Calculated properties

| formula | space group | case | functional | computed band-gap energy [eV] |
|---|---|---|---|---|
| orthorhombic CdZn2S2Se(100) | Imm2, No. 44 | 3.9 Å film | AM05 | 2.75 |
| rhombohedral B2AsSb(11-20) | R3m, No. 160 | 5.3 Å film | PBE+D4 | 0.00 |